Within anisotropic Eliashberg theory in PBEsol, ScPd (space group Pm-3m) is found to have a superconducting temperature by anisotropic Eliashberg theory of 0.3 K. KGe3P3 (space group Pmc21) was studied in r²SCAN+rVV10, where its volume equals 25.1 Å³ per atom. PtCuIn3Sn (space group #160) was studied in r²SCAN+rVV10, where its density equals 9.48 g/cm³, its energy above competing phases equals 4 meV/atom, its cohesive energy equals 3.92 eV/atom and its states at Fermi level equals 0.34 per eV per atom. Within HSE06, of the electrons alone, at long wavelengths, BaPbZr2O6 (space group R3) is found to have a birefringence of 0.035 and a refractive index of 2.170. Within HSE06, K2TeI4 (space group #123) is found to have a calculated least direct gap of 1.68 eV. Sr2Ca3In2N3 (space group #65) (wavelength: 1064, thickness: 10) was studied in r²SCAN+rVV10, from the optical spectrum, where its plasma energy of the free electrons equals 2.41 eV. RaPtSb (space group #187) was studied in PBEsol, where its density equals 9.93 g/cm³ and its states at Fermi level equals 0.74 per eV per atom. Within HSE06, GaAsO4 (space group C2221) is found to have a calculated least direct gap of 5.41 eV. Within r²SCAN+rVV10, InGaS3 (space group R3m) is found to have a density-of-states mass of the electrons of 0.21 mₑ, an electron mass in the lightest direction of 0.18 mₑ, an electron mass in the heaviest direction of 0.33 mₑ, an electrons' distance to the next band at their edge of 2.18 eV, a density-of-states mass of the holes of 7.30 mₑ and a hole mass in the lightest direction of 1.15 mₑ. Hf2Ta3Re (space group R-3m) was studied in PBEsol with the coupling to phonons, where its Sommerfeld coefficient γ equals 28.01 mJ/(mol K²). NaScH4 (space group #123) was studied in HSE06, where its calculated band gap equals 0.00 eV. Within r²SCAN, averaged at 300 K, CaMgGe2O6 (space group #146) is found to have a mean hole mass of 5.18 mₑ. RbTaO3 (space group #160) was studied in r²SCAN, static, by perturbation theory, where its powder-averaged static d equals 9.51 pm/V and its largest static d for like polarisations equals 12.29 pm/V. Within HSE06, HgTaO3 (space group P-31m) is found to have a volume of 18.4 Å³ per atom. Within r2SCAN, ZrTaTcOs (space group #216) is found to have a phonon-limited resistivity at 300 K along the best direction in r2SCAN of 6.54 μΩ cm, a ratio of the highest to the lowest resistivity by direction in r2SCAN of 1, a phonon-limited resistivity at 77 K by Ziman's formula in r2SCAN of 0.82 μΩ cm, a rise of the phonon-limited resistivity with temperature at 300 K in r2SCAN of 0.375 % per K, a Drude lifetime of the electrons at 300 K in r2SCAN of 48.7 fs and a plasma energy in r2SCAN of 3.92 eV. Within r2SCAN, Pt3Al5Si (space group #156) is found to have a formation energy of -0.91 eV per atom. Mg4Cd2In2Te (space group #139) was studied in PBE, where its formation energy equals -0.13 eV per atom. TiP2Se2S4 (space group #43) was studied in r²SCAN+rVV10, where its net magnetic moment equals 0.00 μB per atom. LaSiBr (space group #164) was studied in LDA, where its density equals 5.26 g/cm³ and its states at Fermi level equals 0.29 per eV per atom. Within r2SCAN, La3MgN (space group #221) is found to have a volume of 27.8 Å³ per atom. Within r2SCAN, cadmium dolomite (MgCd(CO3)2) (remark: or more) is found to have a hole mass in the heaviest direction of 50 mₑ. Li2TiZn3 (space group #123) was studied in PBE, where its formation energy equals -0.17 eV per atom. YbAgGe (space group #189) was studied in r2SCAN, where its formation energy equals -0.57 eV per atom. Pb(HCO2)2 (space group #14) was studied in r2SCAN, where its density equals 4.26 g/cm³, its energy above competing phases equals 148 meV/atom and its cohesive energy equals 4.82 eV/atom. Pd5Cu2In (space group P4/mmm) was studied in r2SCAN, where its volume equals 14.6 Å³ per atom. Ag2BiI5 (space group #87) was studied in r²SCAN+rVV10, where its volume equals 36.8 Å³ per atom. Within r²SCAN+rVV10, fluorite-type SrCl2 (space group #225) is found to have a calculated least direct gap of 5.89 eV. Measurements on it find a band gap of 7.5 eV. RhTe3 (space group #62) was studied in r²SCAN+D4, where its spin polarisation of the current, negative for the minority spin equals 0.0 %, its root-mean-square Fermi velocity equals 4.78 10⁵ m/s, its lowest plasma frequency of any direction equals 1.20 eV, its highest plasma frequency equals 4.16 eV, its resistivity times mean free path equals 35.8 10⁻¹⁶ Ω m² and its resistivity times mean free path, along the best axis equals 14.9 10⁻¹⁶ Ω m². AgAuCl2 (space group #49) was studied in vdW-DF-cx, where its calculated least direct gap equals 1.75 eV. Within r2SCAN, the ZrCu2Cd (111) surface (space group #225) is found to have a work function of 4.38 eV. Within r2SCAN, LiHoCu2Cl6 (space group #31) is found to have a density of 3.61 g/cm³ and an energy above competing phases of 40 meV/atom. MgCoAs (space group #129) was studied in r2SCAN, where its formation energy equals -0.38 eV per atom.